Simulation summary

## CuAuSn [I4/mmm], +4.5% uniaxial strain along [110]
r2SCAN meta-GGA results
density of states within about 0.2 eV of the Fermi level: 0.302 states/eV per atom
uniaxial stress, positive in tension: 2.479 GPa

## RbGeAs [P3m1]
SCAN+rVV10 results
energy of formation: -0.34 eV per atom

## AgNb<sub>5</sub> [Cmmm], uniaxial [100] strain of +3%
r2SCAN+D3(BJ) results
computed band gap: 0.00 eV

## In<sub>2</sub>MoSbO<sub>8</sub> [Cmmm]
DFT-LDA results
remark: not the ground state
largest spin moment on one atom: 0.669 μB